Calculated properties

* Ba6Sn2PbGe3 (space group C2): HSE06 hybrid DFT electronic DOS in a window of about ±0.4 eV centered on the Fermi energy 0.301 states/eV per atom, energy of mixing ΔE_mix (reference states: Ba2SnGe and Ba2PbGe, both in space group Amm2) 0.035 meV/atom
* TiPt2Ni (space group I-4m2, #119): HSE06 hybrid DFT heat of formation -0.80 eV/atom
* Sr2PtSe (space group R-3m, #166): PET-OMat-S+D3(BJ) (machine-learned potential) bulk modulus 45 GPa
* Mg3CdSe4 (space group R-3m, #166): DFT (PBEsol) ε_s 21.2
* Hf3Ti2In (space group Cmmm, #65): DFT (PBEsol) (remark: without LO-TO splitting) highest-frequency Γ mode without LO–TO splitting 220 cm^-1
* VRhIn (space group P4/nmm, #129): DFT (PBEsol) maximum phonon frequency at Γ (simulation cell) 309.1 cm^-1
* hexagonal diamond elemental silicon (space group P63/mmc, #194), (0001)-plane biaxial strain: +1.5%, cell clamped out of plane: CAM-B3LYP calculated direct band gap 4.223 eV, total energy per atom referenced to zero strain 6.775 meV/atom, ⟨σ_∥⟩ (tension positive) 3.735 GPa; vs measured: unstrained Si (Fd-3m): smallest direct gap = 3.48 eV
* Au3Ag4 (space group Immm): r2SCAN+SOC mean atomic volume 17.3 Å^3/atom
* Cd2ZnHgTe4 (space group Pm): mBJ electron effective mass 0.12 m_0
* HfSn2Se6 (space group C2/m, #12), using the TiSn2Se6 cell parameters: vdW-DF-cx electronic DOS in a window of about ±0.2 eV centered on the Fermi energy 0.173 states/eV per atom
* InGaB2As3Sb (space group Cm, #8): SCAN electronic DOS in a window of about ±0.4 eV centered on the Fermi energy 0.063 states/eV per atom
* Pt2Te (space group P63/mmc, #194), under uniaxial strain of +1.5% in the [1-100] direction: r2SCAN meta-GGA softest optical mode frequency at q = 0 (negative if unstable) 50.08 cm^-1